First-principles data

Q: What does r2SCAN+rVV10 give for the reaction N-H* + Ru(EtCp)2 → N-Ru(EtCp)* + EtCpH (Ru(EtCp)2 = bis(ethylcyclopentadienyl)ruthenium) at a full inhibitor layer of 1,2,4-triazole (bound by triazole + NH2* → C2H2N3* + NH3; 3.4 per nm²), less one molecule per cell, on a-Si3N4 surface bearing 4.3 NH2 groups and 4.3 NH groups per nm² (1.16 nm² surface unit cell) (remark: one patch of a glass that a learned potential made; the slab has a lower form)?
A: The Bader net atomic charge of the reacting N at the saddle point is -1.63 e, the Bader net atomic charge of the reacting H at the saddle point is 0.32 e, the Bader net atomic charge of the reacting Ru at the saddle point is 0.74 e and the Bader net atomic charge of the reacting C at the saddle point is -0.16 e.

Task: estimate the r2SCAN+rVV10 result for the reaction N-H* + ZrCl4 → N-ZrCl3* + HCl (first ligand exchange) on (101) face of α-cristobalite (SiO2) bearing 4.9 NH2 per square nanometre (1.63 nm² surface cell) (remark: the surface is metastable, as it has a lower form; charges from the smooth valence density).
Answer: Bader atomic charge on the reacting N centre at the saddle point -1.74 e, Bader atomic charge on the reacting H centre at the saddle point 0.42 e, Bader atomic charge on the reacting Zr centre at the saddle point 2.45 e and Bader atomic charge on the reacting Cl centre at the saddle point -0.59 e